Calculated properties

RPA@r2SCAN run on MgCdO₂ (space group Pmmn, #59) finished: total-energy difference E − E_R-3m = 7.81 meV atom⁻¹